Calculated properties

compound	symmetry	system	method	zero-frequency dielectric constant ε(0) given to AMSET	polar phonon effective energy ħω_eff [meV]
Ga4GeSb2Te	I-42m	temperature: 600, bands: hse06, carriers: electrons, doping: 19	phonons at Γ and the response to a field (r²SCAN+rVV10)	16.4	24